DFT results

## (100) HfF4 surface, reaction Hf* + 4 F* + SiCl4(g) → Hf vacancy + HfF3Cl(g) + SiFCl3(g) at a top Hf atom (originally bonded to 6 F), 1.52 nm² cell
ωB97M-V//r²SCAN+rVV10 results
remark: r2SCAN+rVV10 missed its lab check on which materials etch
overall reaction energy per removed atom: 3.34 eV

## (100) HfF4 surface, reaction Hf* + 4 F* + 2 CH4(g) → Hf vacancy + HfF2(CH3)2(g) + 2 HF(g) at a top Hf atom (originally bonded to 6 F), 1.52 nm² cell
HSE06-D3(BJ)//r²SCAN+rVV10 results
remark: r2SCAN+rVV10 missed its lab check on which materials etch
overall reaction energy per removed atom: 7.67 eV

## non-polar orthorhombic (Pbcn) Hf0.5Zr0.5O2 with Bi on 12.5% of the cation sites and compensating vacancies on 3.12% of the O sites, stress-free, one quasi-random Hf14Zr14Bi4O62 cell
r²SCAN+rVV10 results
average effective coordination number of Bi: 5.2
average bond length l_av of Bi: 2.271 angstrom
average effective coordination number of Hf: 5.7
average bond length l_av of Hf: 2.079 angstrom
average effective coordination number of Zr: 5.6
average bond length l_av of Zr: 2.092 angstrom

## outward diffusion of H at the Si-terminated NiSi2(111) surface, the most weakly bound atom of an adsorbed layer of 9.8 H atoms/nm² (5 per cell), with the others left on the surface, from its most stable site 2.58 to 5.16 Å deep to that up to 2.58 Å deep, no tunneling
rev-vdW-DF2 + harmonic transition-state theory results
remark: not checked against measurements; almost no barrier, so only a formal rate
base-10 logarithm of the rate constant in s⁻¹ at 200 °C: 12.8
base-10 logarithm of the rate constant in s⁻¹ at 300 °C: 12.8
base-10 logarithm of the rate constant in s⁻¹ at 400 °C: 12.8

## amorphous HfO2 between W(110) electrodes, Hf atom (bonded to 4 O at 1.95 to 2.21 Å and 2 W at 2.87 to 3.38 Å; 2.7 Å into the amorphous HfO2 from the electrode's outer plane) in a stack
LAK ΔSCF on r²SCAN geometries results
remark: atoms' shifts narrowly missed their lab check; one small model of the interface; the stack has a lower, rebuilt form; a final state screened by an electron from the metal, up to 1 eV under the poorly screened one; the shift's zero is unsure by a few tenths of an eV; the frozen core made Hf's shifts 21% too large in test molecules
Hf 4f binding energy shift relative to the average in amorphous HfO2 at 3 to 5.5 Å from the metal: -1.24 eV

## Si(111) with hydrogen termination, reaction BCl3(g) + H* → BCl2* + HCl(g) (exchange with a surface group; the two bonds swap partners) at a surface Si atom, 1.15 nm² cell
transition-state theory on rev-vdW-DF2//r²SCAN+rVV10 results
remark: not checked against measurements
lg(r/s⁻¹) per vacant site for reaction from the gas phase at 400 °C and 1 Torr: -7.0
lg(r/s⁻¹) per vacant site for reaction from the gas phase at 600 °C and 1 Torr: -4.8
lg(r/s⁻¹) per vacant site for reaction from the gas phase at 800 °C and 1 Torr: -3.4
lg(r/s⁻¹) per vacant site for reaction from the gas phase at 1000 °C and 1 Torr: -2.4
log10 of the rate constant (s⁻¹) for reaction from the adsorbed state at 400 °C: 1.7
log10 of the rate constant (s⁻¹) for reaction from the adsorbed state at 600 °C: 4.1

## 1e⁻/1H⁺ reduction of [Mn(OH)2(H2O)4]⁺(aq) to [Mn(OH)(H2O)5]⁺(aq)
r²SCAN-D4/SMD//B3LYP-D4 with no outer waters results
remark: the same calculation in ωB97M-V/SMD missed its lab check; the method's mean absolute error on like measurements is 0.26 V
standard reduction potential vs. SHE: 0.50 V

## a-SiO2 slab with 4.1 surface OH per nm², reaction O-H* + HfCp2Cl2 → O-Hf(C5H5)Cl2* + CpH (HfCp2Cl2 = dichlorobis(cyclopentadienyl)hafnium) at a full inhibitor layer of acetic acid (bound by AcOH + OH* → C2H3O2* + H2O; 3.4 per nm²), 1.45 nm² cell
rev-vdW-DF2//r²SCAN+rVV10 results
remark: not checked against measurements; a spectator ligand has slipped on or left its metal; one patch of a glass that a learned potential made; the slab has a lower form
apparent barrier (transition state vs. separated reactants): 2.59 eV
activation barrier from the adsorbed state: 3.44 eV
shift of the transition-state energy by the inhibitor, inhibited less uninhibited surface, each at its best site: 2.38 eV
ΔE_rxn (separated reactants → adsorbed products): 1.39 eV

## H atom transfer from adsorbed AlH2I to the Al-terminated Al3Ti(110) surface, leaving AlHI*
r²SCAN+rVV10//rev-vdW-DF2 results
remark: the same calculation in rev-vdW-DF2 missed its lab check
activation energy from the adsorbed reactant: 0.43 eV
transition-state energy referenced to the vapour-phase reactant: -1.85 eV

## decomposition of surface-bound SiCl3OCH3 to surface-bound CH3O and SiCl3 on silicon-terminated TaSi2(10-12)
harmonic transition-state theory on RPBE//rev-vdW-DF2 results
remark: DFT didn't follow the whole path; the reactant is unbound in this method, so this means little
200 °C forward rate constant, log10(k/s⁻¹): 2.2
300 °C forward rate constant, log10(k/s⁻¹): 3.7
400 °C forward rate constant, log10(k/s⁻¹): 4.8

## fcc Ir(100) coated with a thin Ta film made by melt-and-quench, layer of 26 atoms per nm², mean of 2 samples, 118 Å² surface cell
PBEsol+SOC + Boltzmann transport results
remark: the same calculation in r2SCAN missed its lab check; a learned potential made the layer; so thin a layer can crystallize, which makes the result depend on the cell; the samples are probably one ordered structure
drift-momentum loss fraction 1 − p on electron scattering (specular = 0): 0.610
one surface's contribution to (ρ − ρ_0)d in a thick film: 4.69 μΩ cm nm

## CaNi2Ge2 [I4/mmm, tetragonal]
RPBE + Boltzmann transport results
remark: the same calculation in r2SCAN missed its lab check
electrical resistivity due to phonon scattering at 295 K, current along a: 21.7 μΩ·cm
electrical resistivity due to phonon scattering at 295 K, current along c: 18.4 μΩ·cm
directionally averaged electron-phonon resistivity at 295 K: 20.5 μΩ·cm

## non-crystalline In-Ga oxide of metal composition In:Ga = 2:1, O atom (bonded to 2 In and 1 Ga at 1.81 to 2.14 Å), defect-free, quenched sample 2
HSE06 on r²SCAN geometries results
remark: such values missed their lab check; a learned potential made the glass
oxygen-17 quadrupolar coupling C_Q: 6.08 MHz

## substitutional Mg atom in the top layer of Mo(100)
BEEF-vdW on rescaled rev-vdW-DF2 geometries results
remark: the same calculation in rev-vdW-DF2 missed its lab check on pure metals; reference state: run without spin, though it may be magnetic
segregation energy ΔE_seg referenced to a like site 4.6 Å beneath the surface (negative values favour this site): -2.49 eV

## bixbyite In2O3 [Ia-3], Cu on In's site, S6-symmetric In site, neutral, 2 unpaired electrons, 1e20 defects/cm³
r²SCAN + T-matrix and Boltzmann transport results
remark: this method missed its lab check; leaves out scattering by the defect's spin or reorientation
lattice thermal conductivity suppression (1 − κ_L/κ_L,0) at room temperature: 4.3 %
increase in inverse thermal conductivity at room temperature: 3.4 m K/kW

## HfCp(NH) adsorbed on Hf/N-terminated HfN(100)
optB88-vdW//rev-vdW-DF2 results
remark: the same calculation in rev-vdW-DF2 missed its lab check; the program warned about an electronic state
ΔE_f [Hf(s), CH4(g), NH3(g), H2(g) reference]: 2.72 eV

## non-crystalline Ga-Zn oxide of metal composition Ga:Zn = 5:1, Zn atom (bonded to 4 O; 3.60 Å from the defect) at an O vacancy (charge 0; the missing O was bonded to 3 Ga; nearest metals Ga at 1.5 Å, Ga at 1.9 Å, Ga at 2.5 Å, Ga at 3.1 Å and Ga at 3.5 Å)
r²SCAN results
remark: not checked against measurements; a learned potential made the glass; with the core hole its sign may differ
Zn 1s binding energy shift without final-state effects, relative to the Zn average in the defect-free film: 0.13 eV
initial-state Zn 1s core-level shift (CLS) from the same atom's binding energy in the pristine structure: -0.15 eV

## isolated neutral Kr–In atom pair, lowest electronic state found, relative to the separate atoms
scalar-relativistic CCSD(T) results
remark: not checked against measurements
interatomic potential energy U(r) at r = 0.9 Å: 336.0 eV
interatomic potential energy U(r) at r = 1 Å: 212.2 eV
interatomic potential energy U(r) at r = 1.1 Å: 138.7 eV
interatomic potential energy U(r) at r = 1.2 Å: 93.30 eV
interatomic potential energy U(r) at r = 1.3 Å: 64.07 eV
interatomic potential energy U(r) at r = 1.4 Å: 44.56 eV

## Si0.75Ge0.25 (001) 2x1, clean, fully strained to Si, in-plane strain −1.0%, reaction BH3(g) → BH2* + H* (dissociative adsorption; BH2 goes to the Ge atom and H to the Si atom) at the two atoms of one dimer (bare Si and bare Ge), 2.36 nm² cell
RPBE//r²SCAN+rVV10 results
remark: not checked against measurements; one random arrangement of the alloy; other bonds change too
overall reaction energy, from the separated reactants to the product: -1.21 eV

## MgO (magnesium monoxide) [Fm-3m, cubic], defect pair of a vacant Mg site and interstitial H, charge +1, spin 1, about Cs symmetry, nucleus: Mg with 6 O at 2.00 to 2.23 Å, 4.81 Å from the atom with the most spin
HSE06 results
remark: HSE06, which gave the structure, may spread the hole too far; the isotropic part lacks core polarization
²⁵Mg isotropic hyperfine coupling constant: 2.96 MHz
axial component b of the ²⁵Mg hyperfine tensor (A_∥ = A_iso + 2b): -0.37 MHz

## Ta substitutional at the Mo site of freestanding single-layer 2H-MoTe2
dielectric-dependent range-separated hybrid r²SCAN results
remark: a charge is only barely stable
stable charge state at midgap Fermi level: -1 e
highest thermodynamically stable charge state: 1 e
lower end of the range of stable charges: -1 e

## HF adsorbed on GaN(10-10), with one F on each top Ga and one H on each top N, coverage 1.01 per nm², intact
RPBE-D3//r²SCAN+rVV10 results
remark: not checked against measurements
adsorption energy E_ads (negative = exothermic): -0.45 eV

## In_Mo defect 5.0 Å beneath the Si-terminated surface of tetragonal MoSi2(112)
rev-vdW-DF2 results
remark: this method missed its lab check on pure metals
substitution energy E_sub with InH3 gas minus 3/2 H2 as the In reservoir and solid Mo as the Mo reservoir: 2.38 eV

## surface dissociation step B2(ad) → 2 B(ad) on rhodium(111)
RPBE//rev-vdW-DF2 results
activation energy from the adsorbed reactant: 0.63 eV

## clean (100) surface of TiN, reaction Mo(MeCp)(CO)2(NO) → O* + C8H7MoNO2* (Mo(MeCp)(CO)2(NO) = dicarbonyl(methylcyclopentadienyl)(nitrosyl)molybdenum), 1.16 nm² cell
r²SCAN+rVV10 results
remark: this method missed its lab check on barriers
activation barrier from the adsorbed state: 0.44 eV
apparent barrier (transition state vs. separated reactants): -2.51 eV

## freestanding (100)-oriented HfO2 thin film 2 cation layers thick, cut from the ferroelectric orthorhombic Pca2_1 phase, polar axis c, with 2 × (O replaced by 2 F) on each face per 25 Å² cell
one-shot HSE06 on r²SCAN+rVV10 orbitals and geometries results
remark: not checked against measurements; the k-mesh can miss a band edge
χ (bulk CBM, two-surface average): 4.21 eV

## bare Cu(111) surface, reaction HfCp2Cl2 → Hf(C5H5)2Cl* + Cl* (HfCp2Cl2 = dichlorobis(cyclopentadienyl)hafnium) at a full inhibitor layer of butanethiol (bound by BuSH → C4H9S* + ½ H2; 6.1 per nm²), less one molecule per cell,, 1.48 nm² cell, gas at 10 Pa
transition-state theory on rev-vdW-DF2//r²SCAN+rVV10 results
remark: not checked against measurements; a product has no bond to the surface, and might desorb; a surface atom is drawn up, over an unknown barrier; an unconfirmed saddle; its electronic state is in doubt; the inhibitors move aside, over an unknown barrier; with estimated vibrations
log10 of the rate constant of the reverse reaction in s⁻¹ at 250 °C: 4.4

## amorphous InGaZnO4 of low density (5.24 g/cm³), Zn atom (neighbours O at 1.88, 1.96 and 2.00 Å; nearest metal In at 3.02 Å; 2.09 Å from the defect) at an O vacancy (charge +1; the missing O was bonded to 1 In and 2 Zn; nearest metals Zn at 2.1 Å, Zn at 2.2 Å, In at 2.2 Å, Zn at 3.5 Å and In at 5.0 Å)
HSE06 on r²SCAN geometries results
remark: not checked against measurements; a learned potential made the glass; the isotropic part lacks core polarization; this form is never the stable one in HSE06
⁶⁷Zn Fermi contact coupling constant: 31.3 MHz
smallest-magnitude ⁶⁷Zn A-tensor principal component: 27.1 MHz
⁶⁷Zn hyperfine principal value (intermediate in magnitude): 30.8 MHz
principal ⁶⁷Zn hyperfine coupling constant of largest magnitude: 36.0 MHz

## CaF2 [Fm-3m], fluorite-type structure, in shear on (001) along [110], other stresses relaxed
PBEsol results
true shear stress at a shear strain of 1.4%: 0.45 GPa
true shear stress at a shear strain of 3.5%: 1.14 GPa
true shear stress at a shear strain of 7%: 2.24 GPa
true shear stress at a shear strain of 10.5%: 3.25 GPa
true shear stress at a shear strain of 14%: 4.17 GPa
true shear stress at a shear strain of 17.5%: 4.88 GPa

## gas-phase dissociative electron attachment e⁻ + SnMe3(SiH3) → SnMe3 + SiH3⁻
B2GP-PLYP-D3(BJ)//ωB97X-D3(BJ) results
remark: not checked against measurements
thermodynamic threshold (T = 0 K): 1.64 eV

## F-terminated m-HfO2(-111) (18.3 F nm⁻²), reaction HfBr4* → Hf vacancy + HfBr4(g) at a top Hf atom (originally bonded to already come out onto the surface, 6.3 Å from its site, and has 6 F), in a rebuilt form of the surface, 1.31 nm² cell
HSE06-D3(BJ)//r²SCAN+rVV10 results
remark: not checked against measurements; a state may be metastable; the surface has many rebuilt forms, and lower ones may exist; the surface is metastable, as it has a lower form
E_des of the etch product: 2.58 eV

## rutile GeO2 [P42/mnm], vacancy of Ge next to interstitial H, in its lowest form at each charge
r²SCAN results
remark: not checked against measurements
relaxation volume in charge state -3 with the Fermi level at the valence band maximum: 7.5 Å^3
relaxation volume in charge state -3 with the Fermi level at the conduction band minimum: -17.1 Å^3
strain derivative of the defect formation energy, dE_f/dε, for biaxial tension in the (001) plane, q = -3, E_F at the VBM: -226 meV/%
dE^f/dε under [100] uniaxial tension, charge state -3, E_F = E_V: -60 meV/%